First-principles data

According to r2SCAN, the AlBe4Pt (11-26) surface [R-3m] has a γ_surf of 1.83 J/m2.

At the r2SCAN+D4 level, Y3C2Cl2 [R-3m] shows a ρ_calc of 4.25 g/cm^3, a formation energy with respect to competing phases of 163 meV/atom and a DOS at the Fermi level of 0.34 per eV per atom.

According to ensemble Monte Carlo (on r2SCAN's valleys corrected by HSE06, with an input set by hand), PbCdB2O6 [R-3] (bands: hse06, direction: fastest, kelvin: 300, field: 100, length: 50, deformation: 0.5) (remark: with an input chosen by hand, still rising where the simulation ends) has a peak electron drift velocity of 1.80 10⁷ cm/s.

At the r2SCAN level, the Co4Ca (103) surface [I4/mmm] shows a work function Φ of 3.89 eV.

At the r2SCAN level, CdKAs [Pbca] shows a magnetization M of 0.00 Bohr magnetons per atom.

According to r2SCAN+rVV10, diamminecadmium chloride [Cmm2] has a cell volume per atom of 11.8 Å^3/atom.

According to r2SCAN, PdCdAs [F-43m] has a magnetization M of 0.00 Bohr magnetons per atom.

According to HSE06, Pr3Ge2Br [P-3m1] (remark: 4f levels left out) has a calculated energy gap of 0.00 eV.